Computed values

Calculations on CuAlSiSe4 (space group I-4) with HSE12 yield a K$_0$ of 44 GPa.
Calculations on trigonal ordered Hg$_{0.25}$Mg$_{0.75}$S$_{0.5}$Te$_{0.5}$ (space group P3m1) with MACE-MPA-0 (machine-learned potential) yield a K$_0$ of 40 GPa.
Calculations on tetragonal Nb1 Ni1 Pt2 (space group I$\bar{4}$m2) with PET-OMat-S (machine-learned potential) yield a K$_0$ of 231 GPa.
Calculations on rhombohedral Cl6 In1 Na2 Rh1 (space group R3) with PET-OMat-S+D3(BJ) (machine-learned potential) yield a K$_0$ of 18 GPa.
With PBEsol, we obtain for tetragonal Br1 Sb1 Zn2 (space group P$\bar{4}$m2) a K$_0$ of 35 GPa.
Calculations on TiRh7 (space group Fm-3m) with HSEsol yield a K$_0$ of 302 GPa.
With MACE-MPA-0 (machine-learned potential), we obtain for ZrMn2As2 (space group I4/mmm) (remark: doubtful: it relaxed to a cell whose proportions differ from the given one's by over 8%) a K$_0$ of 136 GPa.
With rev-vdW-DF2, we obtain for tetragonal As2 Ir2 Sr1 (space group I4/mmm) a K$_0$ of 97 GPa.
With HSE12s, we obtain for SrPbP (space group P4/nmm) a K$_0$ of 42 GPa.
Calculations on Ba3SrZn4O8 (space group Pm) with rigid-ion Morse (force field) yield a K$_0$ of 89 GPa.
With SevenNet-l3i5 (machine-learned potential), we obtain for CrAu3 (space group Pm-3m) a K$_0$ of 126 GPa.
With vdW-DF-cx, we obtain for cubic ordered Sn$_{0.375}$Si$_{0.625}$ (space group P$\bar{4}$3m) a K$_0$ of 67 GPa.